| Crystal | System | Functional | Remark | Most-stable-site segregation energy, bulk CuAl<sub>2</sub> same-site reference, negative when bound [eV] |
|---|---|---|---|---|
| Ti_Al substitution at the (112)[1-10] STGB in θ-CuAl<sub>2</sub> | segregant areal density 1.21 nm^-2 | r²SCAN | not checked against measurements; may include another fault beside the boundary; a lower structure may exist | -0.44 |